DFT results

Calculations on Li2BiSbF12 in #2 with GGA-PBEsol yield an isotropic shear modulus μ (Hill approximation) of 17.34 GPa, an aggregate Young's modulus Y (VRH) of 40.06 GPa, a ν_VRH of 0.155, a longitudinal sound speed in the polycrystalline material of 3.074 km/s and an aggregate shear-wave velocity VS of 1.963 km/s.
Calculations on Hg2SeTe in #156 with GGA-PBE (remark: doubtful) yield an isotropic shear modulus μ (Hill approximation) of 11.64 GPa, an aggregate Young's modulus Y (VRH) of 31.61 GPa, a C11 of 52.57 GPa, a C12 of 33.42 GPa, a C13 of 24.05 GPa and a C33 of 66.05 GPa.